According to HSE06, CaLaAuGa (space group F4̄3m) (remark: doubtful: it includes the strain energy of another functional's geometry) has an energy of formation of -0.66 eV/atom. According to SevenNet-0 (machine-learned potential), Hf₃Cu (space group P4/mmm) has an energy of formation of -0.12 eV/atom. According to r2SCAN, ScCrFe₂C (space group P4/mmm) (remark: doubtful) has an energy of formation of 0.02 eV/atom. According to r2SCAN+SOC, NbIrSi (space group F4̄3m) (remark: doubtful: it includes the strain energy of another functional's geometry) has an energy of formation of -0.85 eV/atom. According to MACE-MPA-0 (machine-learned potential), Mg₂Zn₅O₇ (space group Imm2) (ordered, space group Imm2, 43% unlike pairs) has an energy of formation of -1.91 eV/atom. According to RPA@r2SCAN, Sr₂S₃ (space group P1̄) has an energy of formation of -1.90 eV/atom. According to optB88-vdW, W₃SSe₅ (space group Cm) (remark: doubtful: it includes the strain energy of another functional's geometry) has an energy of formation of -0.56 eV/atom. At the HSE06+D3(BJ) level, C₃H₂₀N₄S₁₀ (space group Fmm2) shows an energy of formation of -0.24 eV/atom. According to PET-MAD-S 1.6 (machine-learned potential), SnPb3S2SeTe (space group I4mm) has an energy of formation of -0.55 eV/atom. According to r2SCAN, Ta₂Nb₂SiC₂ (space group R3m) (ordered, space group R3m, 14% unlike pairs) has an energy of formation of -0.49 eV/atom. According to mBEEF, HgCoS₂ (space group R3̄m) has an energy of formation of -0.28 eV/atom. At the PBEsol level, SiZr₂N (space group Immm) shows an energy of formation of -0.69 eV/atom. At the N12 level, VGa₂O₄ (space group Imma) (remark: doubtful: it includes the strain energy of another functional's geometry) shows an energy of formation of -1.83 eV/atom. At the PET-MAD-S 1.6 (machine-learned potential) level, cesium hexachloroniobate(V) (CsNbCl₆) (space group R3̄m) shows an energy of formation of -1.76 eV/atom. According to HSE06, MgMo₅Te₈ (space group F4̄3m) has an energy of formation of 0.05 eV/atom. According to r2SCAN, Mo₄Rh₈Co₃Ni (space group Cm) has an energy of formation of -0.15 eV/atom. According to MS0, Sn₃Hg₃Se₂Te₄ (space group C2/m) (ordered, space group C2/m, 50% unlike pairs) (remark: doubtful: it includes the strain energy of another functional's geometry) has an energy of formation of -0.19 eV/atom. At the PBEsol level, Mn₂FeNi₆ (space group C2/m) shows an energy of formation of 0.00 eV/atom. According to HSE06, ordered Cs₁.₅Rb₀.₅Se (space group Fmmm) has an energy of formation of -1.17 eV/atom. According to PBEsol, Mg3Zn4STe6 (space group R3m) has an energy of formation of -0.63 eV/atom. At the HSE06 level, Ge₂Se₃ (space group C2/c) (remark: doubtful: it includes the strain energy of another functional's geometry) shows an energy of formation of -0.04 eV/atom. At the RPA@r2SCAN level, ordered In₀.₂₅Sc₀.₇₅N (space group Imm2) shows an energy of formation of -1.42 eV/atom. At the r2SCAN level, K₆Na₆BiSb₃ (space group Cm) shows an energy of formation of -0.56 eV/atom. According to r2SCAN, NbMo (space group Imm2) has an energy of formation of -0.11 eV/atom. According to vdW-DF-C09, LaBiS (space group P4/nmm) (remark: doubtful: it includes the strain energy of another functional's geometry) has an energy of formation of -1.68 eV/atom. At the MS-PBEl level, cesium tetrafluoroargentate(III) (CsAgF₄) (space group P4/mmm) (remark: doubtful: it includes the strain energy of another functional's geometry) shows an energy of formation of -1.62 eV/atom. According to PBEsol, LaFeIrSi₂ (space group F222) (atomic ordering with F222 symmetry) has an energy of formation of -0.88 eV/atom. At the HSE06 level, CdHgSe2 (space group Imma) (remark: doubtful: it includes the strain energy of another functional's geometry) shows an energy of formation of -0.36 eV/atom. At the HSE06 level, BaAuBi (space group P6₃/mmc) shows an energy of formation of -0.91 eV/atom. At the PBEsol level, Ru₄CoNi₃ (space group Imm2) shows an energy of formation of 0.16 eV/atom. According to rMS-RPBEl, PdCu4Sn (space group F-43m) (remark: doubtful: it includes the strain energy of another functional's geometry) has an energy of formation of -0.09 eV/atom. At the SevenNet-0 (machine-learned potential) level, a two-dimensional crystal of As₂Sb₂STe₅ shows an energy of formation of -0.12 eV/atom.